{"compound": "cubic CsRbGeF₆", "space_group": "#216", "system": "(110) facet, 12.7 Å film", "method": "HSE06@PBE", "EA [eV]": 1.86}